Calculations on Zr3CoC (Cmcm) with DFT (r2SCAN) yield a net magnetic moment μ of 0.00 Bohr magnetons per atom.